First-principles data

Calculations on C₁₆H₂₄I₄CuN₂ in C2, no. 5 with rVV10 yield an E_f of -0.2 eV per atom.
Calculations on Li2KICl2 in I-42m with AM05 (remark: doubtful: it includes the strain energy of another functional's geometry) yield an E_f of -1.6 eV per atom.
Calculations on Ga₂Al₃AsSb₄ in Cm, no. 8 with HSE yield an E_f of -0.3 eV per atom.
With HSE, we obtain for Be₂Zn₅S₄Se₃ in R3m, no. 160 an E_f of -0.9 eV per atom.
Calculations on barium silicide in P4₃32, no. 212 with optB88-vdW (remark: doubtful: it includes the strain energy of another functional's geometry) yield an E_f of -0.5 eV per atom. In experiments on BaSi2 (Pnma), the formation enthalpy is -36.6 kcal/mol (298 K).
With r²SCAN, we obtain for PdPt in Cmmm, no. 65 (remark: doubtful: the cells may differ in a second way, such as a distortion that only some of them made, so their differences needn't come from the stated change) an E_f of 0.0 eV per atom.
Calculations on C3HClO3 in P21/c with rVV10 yield an E_f of -0.6 eV per atom.
With r²SCAN, we obtain for monoclinic Cr5Te8 in C2/m an E_f of -0.4 eV per atom.
With HSE, we obtain for Cd₅ZnS₅Te in P3m1, no. 156 an E_f of -0.7 eV per atom.
Calculations on Na₄HgP₂ in R3̄m, no. 166 with r²SCAN yield an E_f of -0.5 eV per atom.
Calculations on rhombohedral Ba₂BiSbO₆ with HSE yield an E_f of -2.1 eV per atom.
With GGA-PBEsol, we obtain for NiSi2P3 in Cm (Cm order) an E_f of -0.3 eV per atom.